Calculated properties

trigonal Li3NdSb2 in P-3m1, trigonal, mobile electrons | HSE06 | highest power factor over relaxation time (with a coefficient of at least 100 microvolt per K, 600 K) 28 ×10¹⁰ W/(m K² s) | highest power factor over relaxation time (with a coefficient of at least 100 microvolt per K, 900 K) 61 ×10¹⁰ W/(m K² s)
tetragonal CaZnGe2N4 in I-4, tetragonal, 600 K | r2SCAN | lattice thermal conductivity within one 100 nm grain (a) 4.3 W/(m K) | lattice thermal conductivity within one 100 nm grain (b) 4.3 W/(m K) | lattice thermal conductivity within one 100 nm grain (c) 3.7 W/(m K)
cubic Ni3B7O13Cl | r2SCAN+U and HSE06 (remark: has imaginary modes) | electronic permittivity 3.23 | refractive index 1.80 | birefringence 0.000 | reflectance below the gap 0.081 | electronic polarisability 21.9 Å³ per formula unit | highest polar longitudinal frequency 1275 cm-1
orthorhombic CdBeO2 in Pna2_1, orthorhombic | r2SCAN | electron Frohlich coupling 1.18 | electron polaron binding 85 meV | electron polaron mass 0.42 m_e | hole Frohlich coupling 3.06 | hole polaron binding 228 meV | hole polaron mass 4.5 m_e